- CrB-type NbB, uniaxial strain ∥ [100]: +2%, transverse dimensions constant: r²SCAN electronic density of states near the Fermi level (within about 0.2 eV) 0.233 states/eV per atom, ⟨vF⟩ 5.933 10⁵ m/s, ΔE vs. the undeformed cell 6.710 meV/atom, uniaxial stress (tension positive) 9.349 GPa